{"formula": "Nb2 Se6 Zn1", "sg": "#136", "xc": "DFT-PBE", "lattice constant a [Å]": 6.214, "c-axis lattice parameter [Å]": 11.13, "mass density [g cm⁻³]": 5.601, "avg. NN distance r_NN [Å]": 2.560}
{"formula": "C1 Eu1 Re2 Si1", "sg": "#63", "xc": "PBE+U", "cell volume per atom [A^3/atom]": 16.3}
{"formula": "Ag1 Co1 Mn1 O4", "sg": "#62", "xc": "DFT-r2SCAN", "largest local magnetic moment (spin contribution) [μ_B]": 2.650}
{"formula": "Li4SiCS6", "sg": "C2", "xc": "PET-OMat-S+D3(BJ) (machine-learned potential)", "lowest optical phonon frequency at Γ (imaginary shown as negative) [cm⁻¹]": -180.0}